DFT results

| Crystal | Space group | Functional | Result |
|---|---|---|---|
| Zn2Ba2GeSi | #99 | DFT-r2SCAN | optical reflectivity R at 450 nm 50 %; optical reflectivity R at 550 nm 52 %; optical reflectivity R at 633 nm 52 %; optical reflectivity R at 650 nm 51 % |
| strontium vanadium oxide Sr4V3O10 | #71 | r²SCAN+U | rigidity modulus 93.4 GPa; E 234 GPa; transverse contraction ratio 0.25; theoretical density 5.32 g/cm³; bulk modulus B 158 GPa; elastic anisotropy (universal index) 0.07 |
| scandium titanium telluride ScTi4Te8 | #166 | DFT-HSE06 | calculated electronic band gap 0.00 eV |
| YNaTeSe | #160 | DFT-HSE06 | calculated minimum direct band gap 3.03 eV; calculated fundamental gap including spin–orbit effects 1.69 eV; calculated direct gap Eg,dir with spin-orbit coupling included 2.88 eV |
| SrGeRuO5 | #15 | DFT-r2SCAN | average Bader volume per Sr atom 16.2 Å³; average Bader volume per Ge atom 7.9 Å³; average Bader volume per Ru atom 10.9 Å³; average Bader volume per O atom 13.6 Å³ |
| yttrium platinum oxide Y6PtO12 | #148 | DFT-r2SCAN | site-projected magnetic moment of Pt 0.61 μ_B |
| cesium rubidium platinum selenide CsRbPtSe2 | #44 | r²SCAN+rVV10 | calculated minimum direct band gap 1.84 eV; calculated fundamental gap including spin–orbit effects 1.23 eV |
| Ba4PHS2 | #74 | r²SCAN+rVV10 | ΔHf -1.69 eV per atom |